Computed values

Ce₄MgTi₃O₁₂ (P1̄, no. 2) by r²SCAN+U → conduction-band effective mass 23° off the ac-plane normal 4.3 m_0, electron effective mass along a direction 18° from [011] 5.5 m_0, m_e* (13° from [100]) 18 m_0
Ca₃Al₂P₄ (Pnnm, no. 58) by r2SCAN → effective electron mass in the c direction 0.14 m_0, electron effective mass along b 1.2 m_0, m_e*[100] 1.6 m_0
K₂CoCl₂F₄ (C2/m, no. 12) by r²SCAN+U → m_e* (10° from a*) 2.0 m_0, electron effective mass along b 8.7 m_0, electron effective mass m_e* at 10° from c 11 m_0
CdGaON (Pca2₁, no. 29) by r2SCAN → m_e*[100] 0.14 m_0, effective electron mass in the c direction 0.16 m_0, electron effective mass along b 0.17 m_0
Cs₃LaTb₂Te₆ (C2/m, no. 12) by r²SCAN+rVV10 → electron effective mass along a direction 2° from the reciprocal axis c* 0.62 m_0, electron mass transverse to that direction 0.45 m_0
Ca₂SnTe₃ (Immm, no. 71) by r²SCAN+rVV10 → electron effective mass along b 0.049 m_0, m_e*[100] 1.7 m_0, effective electron mass in the c direction 7.9 m_0
Mg₃MoO₆ (R3, no. 146) by r2SCAN → m_e* in the ab plane 2.2 m_0, effective electron mass in the c direction 8.4 m_0
HoBi₂O₄Br (P4/mmm, no. 123) by r2SCAN → m_e* in the ab plane 0.22 m_0, effective electron mass in the c direction 0.47 m_0
Rh(SO₄)F (P1̄, no. 2) by r2SCAN → electron effective mass along a direction 29° from the reciprocal axis c* 1.1 m_0, m_e* (36° from [100]) 7.0 m_0, conduction-band effective mass 33° off the ac-plane normal 23 m_0
RbK2CdF5 (Immm) by r2SCAN → m_e*[100] 0.54 m_0, effective electron mass in the c direction 0.56 m_0, electron effective mass along b 0.57 m_0
Y2MnPdO6 (P21/c) by r²SCAN+U → electron effective mass along a direction 2° from the reciprocal axis c* 2.7 m_0, electron mass transverse to that direction 0.89 m_0
ilmenite-type zinc metatitanate by r2SCAN → m_e* in the ab plane 3.0 m_0, effective electron mass in the c direction 7.0 m_0
LiBaAuSe₂ (Cmme, no. 67) by r²SCAN+rVV10 → m_e*[100] 0.22 m_0, effective electron mass in the c direction 0.29 m_0, electron effective mass along b 0.85 m_0
K4NaF5 (R-3m) by r2SCAN → m_e* in the ab plane 0.55 m_0, effective electron mass in the c direction 0.58 m_0
Na₃LiU₂Te₆ (C2/m, no. 12) by r²SCAN+rVV10 → m_e*[100] 1.4 m_0, electron effective mass along b 9.4 m_0, out-of-plane (⊥ ab) electron effective mass m* 36 m_0
CaIn₂Te₄ (I4/m, no. 87) by r²SCAN+rVV10 → m_e* in the ab plane 0.34 m_0, effective electron mass in the c direction 0.25 m_0
RbKAgF₆ (Cm, no. 8) by r2SCAN → electron effective mass along b 2.2 m_0, m_e*[100] 8.4 m_0
Sr₄Ru₂O₉ (P321, no. 150) by r2SCAN → m_e* in the ab plane 20 m_0, effective electron mass in the c direction 30 m_0
Sc2Te3 (Fdd2) by r²SCAN+rVV10 → m_e*[100] 0.43 m_0, effective electron mass in the c direction 1.2 m_0, electron effective mass along b 6.2 m_0
AcZnTaO5 (C2/c) by r2SCAN → effective electron mass in the c direction 0.62 m_0, effective electron mass along a* 1.4 m_0, electron effective mass along b 3.5 m_0
Ca₄Al₆CrO₁₆ (I4̄, no. 82) by r2SCAN → m_e* in the ab plane 19 m_0, effective electron mass in the c direction 18 m_0
FrKNaBi (P-3m1) by r²SCAN+rVV10 → m_e* in the ab plane 0.089 m_0, effective electron mass in the c direction 0.14 m_0
C11H10ClN3O (P-1) by r²SCAN+rVV10 → electron effective mass along a direction 4° from [11̄0] 2.4 m_0, electron effective mass along a direction 21° from [111̄] 11 m_0, electron effective mass along a direction 13° from [111] 18 m_0
barium triflate (C2/c, no. 15) by r²SCAN+rVV10 → electron effective mass along b 2.0 m_0, electron effective mass along a direction 6° from the reciprocal axis c* 2.2 m_0, m_e* (6° from [100]) 5.8 m_0
Tl₂IrI₂Br₄ (C2/m, no. 12) by r²SCAN+rVV10 → electron effective mass along a direction 13° from [101] 1.1 m_0, electron effective mass along a direction 20° from [101̄] 1.9 m_0, electron effective mass along b 2.4 m_0
(H₃O)₂SnCl₆·8H₂O (P2₁/c, no. 14) by r²SCAN+rVV10 → electron effective mass m_e* at 5° from c 4.1 m_0, m_e* (5° from a*) 5.1 m_0, electron effective mass along b 11 m_0
KCoFe(PO₄)₂ (P2₁/c, no. 14) by r²SCAN+U → electron effective mass along a direction 2° from [101̄] 40 m_0
BaMg₂V₂O₈ (I4₁/acd, no. 142) by r2SCAN → m_e* in the ab plane 13 m_0, effective electron mass in the c direction 6.2 m_0
K₄MgCl₆ (R3̄c, no. 167) by r²SCAN+rVV10 → m_e* in the ab plane 0.46 m_0, effective electron mass in the c direction 0.43 m_0
Pb₄LuSb₃O₁₃ (R3m, no. 160) by r2SCAN → m_e* in the ab plane 0.37 m_0, effective electron mass in the c direction 0.31 m_0
CsZnAcF₆ (Imma, no. 74) by r2SCAN → m_e*[100] 0.48 m_0, effective electron mass in the c direction 0.50 m_0, electron effective mass along b 0.51 m_0
InGaWO6 (P-31c) by r2SCAN → m_e* in the ab plane 1.9 m_0, effective electron mass in the c direction 1.1 m_0